Crystal & Symmetry & Method & Result \\
\hline
BaMn(CO$_3$)$_2$ (barium manganese carbonate) & R$\bar{3}$ & r2SCAN+U & average on-site plus induced spin moment μ$_s$ per Mn 5 μ_B \\
Ca$_3$Mg$_4$Cu$_2$ & C2/m & r2SCAN meta-GGA & small-sphere absorption in water over the 400–700 nm range 31 μm²/μm³; small-sphere absorption in water over the 700–1350 nm range 3.2 μm²/μm³ \\
C18H10F12I2N2 & P-1 & r2SCAN+rVV10 & energy separation between the two highest valence bands 0.30 eV \\
Sc$_4$Bi$_2$AsP & P2/m & r2SCAN meta-GGA & formation energy per atom -1.21 eV per atom \\
FrTl$_5$Br$_6$ & C2/m & r2SCAN with spin–orbit coupling & valence-band spin splitting 0.00 meV; valence-band linear Rashba/Dresselhaus spin-splitting coefficient 0.00 eV Å; CB spin splitting 0.00 meV; SOC-induced spin-splitting parameter α (conduction band) 0.00 eV Å \\
Pd5In2Sn & I4/mmm & r2SCAN meta-GGA & ρλ along the worst axis 11.8 ×10⁻¹⁶ Ω m² \\
trigonal TlCeVCl6 (thallium cerium vanadium chloride) & P-31c, No. 163 & r2SCAN+U+rVV10 & NN V–Cl separation 2.50 Å; NN Ce–Cl separation 2.76 Å; NN Tl–Cl separation 3.14 Å \\
Si(PO$_4$)(OH) & C2/c & r2SCAN meta-GGA & energy separation between the two highest valence bands 0.41 eV \\
MgZr$_3$Ir$_4$ & R$\bar{3}$m & r2SCAN meta-GGA & absolute local spin moment on Ir including SOC 0.31 μ_B; net μ$_{spin}$ (SOC) 1.24 μB per formula unit \\
TaNi$_2$Pt & I$\bar{4}$m2 & r2SCAN meta-GGA & cell volume per atom 13.3 Å^3/atom \\
TiIr$_3$B$_4$ & P6$_3$/m & r2SCAN meta-GGA & Fermi-level density of states 0.41 per eV per atom \\
C14H8N6O4Pb & P21212 & r2SCAN+rVV10 & mean Bader charge on lead atoms 1.46 e; mean Bader charge on carbon atoms 0.56 e; mean Bader charge on oxygen atoms -1.26 e; mean Bader charge on nitrogen atoms -1.01 e; mean Bader charge on hydrogen atoms 0.22 e \\